{"compound": "nickel phosphide NiP", "space_group": "Cmc2_1", "system": "(100) facet, non-spin-polarized", "method": "r2SCAN meta-GGA", "work function [eV]": 5.21}
{"compound": "CaMgSnTe3", "space_group": "P3m1", "method": "r2SCAN+rVV10", "theoretical density [g cm⁻³]": 5.20, "energy above the lowest-energy combination of other phases [meV atom⁻¹]": 49, "E_coh per atom [eV/atom]": 3.53}
{"compound": "Ga2ScAs2Te2", "space_group": "P-3m1", "method": "r2SCAN+rVV10", "bulk modulus K [GPa]": 33}
{"compound": "intermetallic BaCuGa", "space_group": "C2/m", "system": "(10-1) facet", "method": "r2SCAN meta-GGA", "E_surf [J/m2]": 0.62}
{"compound": "Re3B4", "space_group": "Cmcm", "system": "(110) surface", "method": "r2SCAN meta-GGA", "E_surf [J/m2]": 3.81}
{"compound": "K7La5H2O10", "space_group": "C2/m", "system": "gap: HSE06, wavelength: 589, thickness: 500", "method": "r2SCAN meta-GGA", "theoretical E_P at the smallest direct gap [eV]": 0.16}
{"compound": "monoclinic CoSb2", "space_group": "P21/c", "method": "r2SCAN meta-GGA", "ΔH_f [eV/atom]": -0.08, "expt.": "formation enthalpy -13 kcal/mol (single crystal, 298 K)"}
{"compound": "intermetallic ThRu3", "space_group": "Cmcm", "method": "r2SCAN meta-GGA", "theoretical bandgap [eV]": 0.00}